* fluorite-type CoSi2 (Fm-3m), (111) surface, no spin: r2SCAN γ_surf 1.67 J/m^2